* MnFeGe (Pnma): r²SCAN mass density 7.62 g/cm³, signed distance to the hull of all other phases (positive above) -11 meV atom⁻¹, cohesive energy of the solid 4.08 eV atom⁻¹, density of states at the Fermi level 0.31 per eV per atom
* LaCd3As3 (P63/mmc): r²SCAN net magnetization 0.00 μ_B/atom
* Co(NH2)2 (Ibam): r2SCAN+rVV10 theoretical smallest valence-to-conduction band separation at the same k-point 1.65 eV
* ReBe20B2 (Fd-3m): r²SCAN theoretical band gap 0.00 eV
* Nb2Mn3Si (P63/mmc), double counting: fixed, kelvin: 600: PBEsol+DMFT at 600 K with a fixed double counting magnetic-ion character at the poorer band edge in DMFT, set to 0 if gapless or if a wide band determines the gap 0.0 %
* TlCN (R3m): r²SCAN mass density 6.29 g/cm³, signed distance to the hull of all other phases (positive above) 374 meV atom⁻¹, cohesive energy of the solid 4.46 eV atom⁻¹ [expt.: TlCN (CsCl type, Pm-3m): density 5.96 g/cm³]
* ZnBe2N2 (P-4m2): HSE06 mean atomic volume 8.4 Å^3/atom
* Be3SbF9 (R3): r2SCAN+rVV10 theoretical smallest valence-to-conduction band separation at the same k-point 5.52 eV
* Cs2CaCl4 (I4/mmm): HSEsol mean atomic volume 34.6 Å^3/atom
* BaAs2O6 (P-31m): r²SCAN net magnetization 0.00 μ_B/atom
* MnHfO3 (R-3): r²SCAN mean atomic volume 12.1 Å^3/atom
* LiNi3O4 (I4132): r2SCAN+U (remark: the magnetic order is undecided) maximum local moment m_max 1.67 Bohr magnetons, saturation magnetic polarisation J_s 0.17 T, magnitude of the spin polarization at the Fermi level 100 %, energy of the lowest non-ferromagnetic order relative to the ferromagnetic state -14 meV per magnetic atom
* MnThBr6 (R3): r2SCAN+U+rVV10 (remark: the magnetic order is undecided) net magnetization 0.00 μ_B/atom
* Ca3HgTl (I4/mcm): r²SCAN mass density 5.64 g/cm³, signed distance to the hull of all other phases (positive above) 46 meV atom⁻¹, cohesive energy of the solid 2.22 eV atom⁻¹, density of states at the Fermi level 0.84 per eV per atom
* Bi4O5Se (C2/m): PBEsol mass density 9.39 g/cm³
* Re2BeSi3 (P4mm): r²SCAN bulk elastic modulus 251 GPa
* InTaS3I (Pca21): r2SCAN+rVV10 (remark: the magnetic order is undecided) net magnetization 0.11 μ_B/atom
* Li4BaTe3 (Cmcm): r²SCAN heat of formation -1.40 eV atom⁻¹
* K2Hf4O9 (R-3m): r²SCAN net magnetization 0.00 μ_B/atom
* Tl2TcF6 (P-3m1): PBE with spin-orbit coupling in second variation magneto-crystalline anisotropy coefficient K within GGA-PBE 0.91 MJ/m³, E_MCA per magnetic atom from DFT-PBE 0.812 meV, orbital moment at the site with the largest magnetic moment (PBE) -0.065 Bohr magnetons
* IrAsP (P21/c): HSE06 theoretical band gap 1.33 eV
* potassamide (P21/m): G0W0 with the Bethe-Salpeter equation (from r2SCAN) theoretical optical band gap (G0W0-BSE) 4.11 eV, lowest direct exciton energy (G0W0+BSE) 4.11 eV, theoretical binding energy of the exciton associated with the optical gap 0.93 eV
* CuF3 (I4/mcm): r²SCAN mass density 4.08 g/cm³, signed distance to the hull of all other phases (positive above) 28 meV atom⁻¹, cohesive energy of the solid 3.27 eV atom⁻¹
* cobalt diiodide (I-42d): r2SCAN+rVV10 net magnetization 0.00 μ_B/atom